Simulation summary

r²SCAN gives TiWNi2Zn2 [P-3m1] a basal-plane resistivity due to electron-phonon scattering at 300 K of 35.43 μΩ·cm, a c-axis ρe-ph at 300 K of 22.03 μΩ·cm, an e-ph coupling constant of 0.311 and a 300 K electron mean free path of 6.276 nm.
r²SCAN predicts that MgTiZn6 [#123] has a mean atomic volume of 15.1 Å^3/atom.
As measured, SiC (4H, P63mc) has a thermal conductivity of 4.9 W/(cm K) (very high purity, lightly n-type) and a thermal conductivity of 4.8 W/(cm K), or 480 W/(m K) (single crystal, 5e+15 carriers per cm³, in the basal plane, 298 K, n-type, steady-state temperature difference). As measured, unstrained SiC (4H, P63mc) has a thermal conductivity of 324 W/(m K) (single crystal, along c, 300 K, semi-insulating). GGA-PBEsol predicts that 4H-SiC (under biaxial strain of +1% in the (10-10) plane) has a min. optical phonon freq. at Γ (imag. as negative) of 186.9 cm⁻¹, a directionally averaged lattice thermal conductivity κL at 300 K of 357.7 W/(m·K), a 300 K lattice thermal conductivity (LTC) transverse to the c axis of 383.9 W/(m·K), a lattice contribution to the c-axis thermal conductivity at 300 K of 305.4 W/(m·K) and an average lattice thermal conductivity of the isotopically pure crystal at 300 K of 400.1 W/(m·K).
GGA-PBEsol predicts that WHfVO6 [#3] (remark: without LO-TO splitting) has a highest optical phonon frequency at Γ of 925 cm⁻¹.
r²SCAN predicts that MgZn2WN4 [#121] (remark: doubtful) has a directionally averaged hole effective mass (harmonic mean) of 0.880 m₀.
r2SCAN+SOC predicts that BaAgZn2Ga [#44] (at 2 GPa) has a DOS near EF (about ±0.2 eV) of 0.416 states/eV per atom.
r²SCAN predicts that Cd4Zn3S6Se [#160] (at 2 GPa) has a mean atomic volume of 22.6 Å^3/atom.
r²SCAN gives Ti2Pt2NiCuAl2 [#115] (-1% uniaxial strain parallel to [001]) a mean atomic volume of 14.1 Å^3/atom.
r²SCAN gives BeZnSnPbP4 [#82] (remark: doubtful) an electron effective mass of 0.32 m₀.
PET-OMat-S+D3(BJ) (machine-learned potential) predicts that GaIBr [#12] (remark: doubtful: the cell and its end members may not have kept one structure) has a formation energy referenced to the C2/m phases of GaI2 and GaBr2 of 7.083 meV atom⁻¹.
GGA-PBEsol predicts that CaScZn4 [Pmmm] (+2% biaxial strain in the (001) plane) (remark: without LO-TO splitting) has a highest optical phonon frequency at Γ of 221 cm⁻¹.
rVV10 gives NH4At [#215] a calculated bandgap of 2.19 eV.
HISS predicts that LiK2BiCl6 [#146] has a calculated bandgap of 5.21 eV.
GGA-PBEsol predicts that LaPdGe2Si [#107] (under biaxial strain of +1% in the (100) plane) (remark: without LO-TO splitting) has a highest optical phonon frequency at Γ of 344 cm⁻¹.
PET-MAD-S 1.6 (machine-learned potential) predicts that RbNaAg2Se2 [#164] has a K0 of 30 GPa.
OFR2 gives Ta3Ti2N5 [#187] a net magnetization of 0.17 μ_B/atom.